Simulation summary

In2B2N2SbAs in R3m, 1 + 1 superlattice by PBEsol -> ΔHf 0.00 eV/atom
ScSbSe2Te, sheet, two layers, turned 180°, Te over Se by PBE+D3(BJ) (remark: doubtful: the gap is so narrow that the bands may be crossed or inverted) -> calculated minimum vertical band gap 0.015 eV